{"compound": "Mg2CdZnSe4", "space_group": "Pm", "method": "PET-MAD-S 1.6 (machine-learned potential)", "average volume per atom [Å³/atom]": 26.0}
{"compound": "ZnPbSSe", "space_group": "P3m1", "system": "+0.75% uniaxial strain along [1-100]", "method": "PBE0@PBE", "remark": "doubtful: the step to a band edge, which was taken from another method's bands, may not hold here", "calculated band gap Eg [eV]": 0.98}
{"compound": "BaSrO2", "space_group": "R-3m", "system": "-3% biaxial strain in the (0001) plane", "method": "GGA-PBE", "ε∞ (isotropic average)": 4.131}
{"compound": "breithauptite (nickel monoantimonide)", "space_group": "P63/mmc", "system": "-2% uniaxial strain along [0001]", "method": "LAK", "calculated band gap Eg [eV]": 0.00}